DFT results

Task: estimate the r²SCAN result for orthorhombic Ag3Y3Ba2NaTe9 [Cmcm].
Answer: formation energy per atom -1.33 eV per atom

Task: estimate the r²SCAN+U+rVV10 result for trirutile Ta2CuO6.
Answer: formation energy per atom -2.62 eV per atom